Compound  Case  Theory  net charge on the Pt atom in reactant 1 by Hirshfeld partitioning [e]  F–H bond length (reacting bond, second reactant) [Å]  Second-reactant Mayer bond order for the F–H bond that undergoes reaction  Hirshfeld (stockholder) charge of fluorine in the second reactant [e]
the gas-phase oxidative addition Pt(CH3)2(cod) + HF → PtH(CH3)2(cod)F  cod: 1,5-cyclooctadiene  ωB97X-D3(BJ)  0.36  0.93  0.97  -0.22